crystal, system, method, remark, result
amorphous InGaZnO4, "In atom (bonded to 6 O at 2.09 to 2.38 Å), defect-free, quenched sample 5", r2SCAN, "such values missed their lab check, which had only other elements; a learned potential made the glass", ¹¹⁵In NMR quadrupolar coupling parameter C_Q 270 MHz; asymmetry η_Q of the quadrupole coupling tensor 0.57
"amorphous mixed oxide of indium, gallium and zinc in the atomic proportions 1:3:2", "In atom (bonded to 5 O; 3.31 Å from the defect) at interstitial H (charge -1; as a hydroxyl; nearest metals Zn at 2.6 Å, Ga at 2.6 Å, Ga at 2.7 Å, In at 3.3 Å and In at 3.3 Å)", HSE06 on r2SCAN geometries, "such values missed their lab check, which had only other elements; a learned potential made the glass; metals trap two of the electrons, and in HSE06 such forms are almost never as stable as charge +1", ¹¹⁵In NMR quadrupolar coupling parameter C_Q 302 MHz
"amorphous mixed oxide of indium, gallium and zinc in the atomic proportions 5:1:3", "In atom (bonded to 6 O; 3.83 Å from the defect) at an O vacancy (charge 0; the missing O was bonded to 2 In, 1 Ga and 1 Zn; nearest metals In at 1.6 Å, In at 2.0 Å, Zn at 2.5 Å, Ga at 2.8 Å and Zn at 3.6 Å)", LAK on r2SCAN geometries, "such values missed their lab check, which had only other elements; a learned potential made the glass; the sign means little, as η is near 1", ¹¹⁵In NMR quadrupolar coupling parameter C_Q 130 MHz
amorphous In-Ga-Zn oxide (In:Ga:Zn = 10:1:1), "In atom (with a share of the trapped electrons; neighbours O at 2.14, 2.16, 2.21 and 2.36 Å; nearest metal In at 2.69 Å; 2.25 Å from the defect) at an O vacancy holding one H (charge -1; as H on metal; the missing O was bonded to 3 In; nearest metals In at 2.1 Å, In at 2.2 Å, In at 2.3 Å, In at 2.6 Å and In at 3.6 Å)", HSE06 on r2SCAN geometries, "such values missed their lab check, which had only other elements; a learned potential made the glass; it may ionize in a larger cell; metals trap two of the electrons, and in HSE06 such forms are almost never as stable as charge +1; the sign means little, as η is near 1", ¹¹⁵In NMR quadrupolar coupling parameter C_Q -271 MHz; asymmetry η_Q of the quadrupole coupling tensor 0.91